Simulation summary

| Crystal | System | lab value | Theory | Electron affinity [eV] |
|---|---|---|---|---|
| AlN | (10-10) face, 13.6 Å film | AlN (wurtzite, P63mc): electron affinity = 1.9 eV (298 K) | PBE | 2.98 |